Computed values

bare RuAl(110), O atom (bonded to H and C, and to Ru of the surface) of intact adsorbed iPrOH, coverage 1.00 per nm² by PBEsol ΔSCF on r2SCAN+rVV10 geometries (remark: its lab check passed, but had no case like this) → core-level O 1s binding energy (from the Fermi level, calibrated to one measured line) 533.13 eV
alpha-quartz SiO2 (P3221), Pd on Si's site by r2SCAN → distance from the Pd atom to its nearest neighbour, O (charge -3) 2.06 Å, displacement of the Pd atom from the lattice site (charge -3) 0.59 Å, distance from the Pd atom to its nearest neighbour, O (charge -4) 2.07 Å, displacement of the Pd atom from the lattice site (charge -4) 0.91 Å
asymmetric 35.4° grain boundary (1 -4 1)/(-11 -4 5) (Σ27) in fcc Al by RPBE (remark: not checked against measurements) → grain boundary energy 0.53 J/m²
bare, unpassivated amorphous InGaZnO4, Cl atom (bonded to 2 Zn of the surface) of reacted HCl (split into Cl (on Zn) and H (on O)), coverage 0.86 per nm² by r2SCAN ΔSCF on r2SCAN+rVV10 geometries (remark: not checked against measurements; one small patch, and a learned potential made the glass; other products may be lower) → core-level Cl 2p3/2 binding-energy shift (relative to Cl bonded to H in gaseous HCl) -2.83 eV, initial-state part of the Cl 2p3/2 shift (relative to Cl bonded to H in gaseous HCl) -0.18 eV, final-state (screening) part of the Cl 2p3/2 shift (relative to Cl bonded to H in gaseous HCl) -2.65 eV
gas-phase reaction SiI3OC(CH3)(CHC(CH3)(O)) → CH3C(O)CHCCH2 + SiI3OH by RPBE//PBE0-D3(BJ) (remark: the same calculation in ωB97M-V missed its lab check on main-group barriers) → activation enthalpy at 298 K (one step) 244.4 kJ/mol
amorphous In-Ga-Zn oxide (In:Ga:Zn = 1:1:2), O atom (bonded to 2 In and 2 Zn; 3.01 Å from the defect) at an O vacancy (charge +2; the missing O was bonded to 2 In and 2 Zn; nearest metals Zn at 1.7 Å, In at 2.6 Å, Ga at 3.0 Å, Zn at 3.1 Å and Zn at 3.2 Å) by LAK on r2SCAN geometries (remark: such values missed their lab check; a learned potential made the glass; includes a lasting rearrangement of the glass) → quadrupole coupling C_Q of ¹⁷O -1.67 MHz
amorphous phase of In-Ga-Zn-O with 1:2:1 cation stoichiometry, O atom (bonded to 3 Ga; 3.00 Å from the defect) at an O vacancy holding two H (charge +2; as one H on metal and a hydroxyl; the missing O was bonded to 1 In, 2 Ga and 1 Zn; nearest metals Zn at 1.8 Å, In at 2.0 Å, Ga at 2.4 Å, Ga at 2.8 Å and Ga at 3.2 Å) by HSE06 on r2SCAN geometries (remark: such values missed their lab check; a learned potential made the glass; includes a lasting rearrangement of the glass) → quadrupole coupling C_Q of ¹⁷O 4.55 MHz
clean (110) facet of W, full inhibitor layer of 1-hexene (bound by BuCHCH2 → C6H11* + ½ H2), 1.48 nm² cell, 3.4 molecules per nm² by rev-vdW-DF2//r2SCAN+rVV10 (remark: r2SCAN+rVV10 missed its lab check on layers' densities and losses) → mean reaction energy per molecule -1.52 eV, reaction energy of putting back the most weakly held molecule -0.42 eV
Langmuir–Hinshelwood step Al(CH3)2* + MoO2Cl2* → Al(CH3)2Cl* + MoO2Cl* on Mo(111) by harmonic transition-state theory on optB88-vdW//rev-vdW-DF2 (remark: the same calculation in rev-vdW-DF2 missed its lab check on barriers) → log10 of the backward rate constant in s⁻¹ (300 °C, per site at unit coverages) 7.2
CaGe2Ni2 (I4/mmm), r2SCAN structure by PBEsol + Boltzmann transport with a constant mean free path (remark: the same calculation in r2SCAN missed its lab check) → ordinary weak-field Hall coefficient at 295 K (negative if electron-like) (field along a) 0.217 ×10⁻¹⁰ m³/C, ordinary weak-field Hall coefficient at 295 K (negative if electron-like) (field along c) 0.922 ×10⁻¹⁰ m³/C, ordinary weak-field Hall coefficient at 295 K (negative if electron-like) (averaged over directions) 0.452 ×10⁻¹⁰ m³/C
tantalum (Im-3m), freestanding 1.17 nm (110) film, 5 atomic layers by r2SCAN (remark: not checked against measurements) → excess energy over the bulk crystal (0 K) 0.492 eV/atom, excess energy per nominal surface area (0 K) 2.55 J/m²
gaseous BH(OtBu), name: (tert-butoxo)hydridoboron by ωB97M-V without VV10//ωB97X-D3(BJ) → dipole moment 2.15 D